With rev-vdW-DF2, we obtain for Mo((CH3)3CN)N adsorbed on Mo/N-terminated β-Mo2N(001) (remark: the program warned about an electronic state) a shortest Mo(adsorbate)–Mo(surface) bond length of 2.65 Å, a shortest adsorbate-to-substrate N–Mo bond distance of 1.86 Å, a C–C bond distance in the adsorbate of 1.54 Å, a maximum Mo-N bond length within the adsorbate of 1.93 Å and a r(C–N) within the adsorbate of 1.45 Å. Calculations on Mo(N(CH3)2)4 adsorbed on Mo(110) precovered with 4.6 O per nm² (A = 1.75 nm²) with rev-vdW-DF2 yield a shortest Mo(adsorbate)–Mo(surface) bond length of 2.72 Å, a shortest adsorbate-to-substrate N–Mo bond distance of 2.19 Å, a maximum Mo-N bond length within the adsorbate of 2.16 Å and a maximum C-N bond length within the adsorbate of 1.48 Å.